crystal  space group  system  functional  ΔE_ads of undissociated H2 at the r²SCAN level [eV]
Co3 Ge5 Pr2  Ibam  (010) surface  DFT-r2SCAN  -0.14